Simulation summary

SevenNet-0 (machine-learned potential) run on tetragonal Mg2LiAlTe4 [I-42m] finished: c44 = 17.48 GPa, Poisson's ratio (Hill) = 0.321, isotropic aggregate VP = 3.504 km/s, aggregate shear-wave velocity VS = 1.801 km/s, Debye characteristic temperature from elastic data = 188.1 K
MACE-MPA-0 (machine-learned potential) run on tetragonal Sc4Rh3Cu [P4/mmm] finished: c44 = 48.43 GPa, Poisson's ratio (Hill) = 0.314, isotropic aggregate VP = 5.195 km/s, aggregate shear-wave velocity VS = 2.705 km/s, Debye characteristic temperature from elastic data = 351.0 K
PET-OMat-S (machine-learned potential) run on tetragonal AgSc2AsSe2 [I-4m2], on the lattice of AgIn2AsSe2 finished: c44 = 9.70 GPa, Poisson's ratio (Hill) = 0.410, isotropic aggregate VP = 3.628 km/s, aggregate shear-wave velocity VS = 1.414 km/s, Debye characteristic temperature from elastic data = 154.9 K
PET-OMat-S (machine-learned potential) run on tetragonal AgCuCdSiSe4 [I-4] finished: c44 = 25.95 GPa, Poisson's ratio (Hill) = 0.337, isotropic aggregate VP = 3.906 km/s, aggregate shear-wave velocity VS = 1.936 km/s, Debye characteristic temperature from elastic data = 222.3 K
Stillinger-Weber (force field) run on trigonal Hg5ZnS2Te4 [P3m1] finished: c44 = 16.04 GPa, Poisson's ratio (Hill) = 0.349, isotropic aggregate VP = 3.073 km/s, aggregate shear-wave velocity VS = 1.480 km/s, Debye characteristic temperature from elastic data = 160.1 K
MACE-MPA-0 (machine-learned potential) run on trigonal Ir3CuAl6 [P3m1] finished: c44 = 74.91 GPa, Poisson's ratio (Hill) = 0.281, isotropic aggregate VP = 5.554 km/s, aggregate shear-wave velocity VS = 3.067 km/s, Debye characteristic temperature from elastic data = 406.5 K
MACE-MPA-0 (machine-learned potential) run on tetragonal Co4Pt3 [I4/mmm] (remark: doubtful: the cell is unstable against strain in DFT) finished: c44 = 121.2 GPa, Poisson's ratio (Hill) = 0.308, isotropic aggregate VP = 5.084 km/s, aggregate shear-wave velocity VS = 2.676 km/s, Debye characteristic temperature from elastic data = 376.9 K
GGA-PBEsol run on trigonal BeCd5S4Te2 [P3m1] finished: c44 = 13.96 GPa, Poisson's ratio (Hill) = 0.360, isotropic aggregate VP = 3.924 km/s, aggregate shear-wave velocity VS = 1.833 km/s, Debye characteristic temperature from elastic data = 208.0 K